First-principles data

CoGeSi (F-43m, #216) by MACE-MPA-0 (machine-learned potential) => volume 14.0 Å³ per atom
Mg2ZnO3 (Immm, #71) by PBEsol => volume 10.5 Å³ per atom
CoPt2Ni2 (I4mm, #107) by PBEsol => volume 12.4 Å³ per atom
CsKScBiSe4 (P2/m, #10) by PBEsol => volume 29.2 Å³ per atom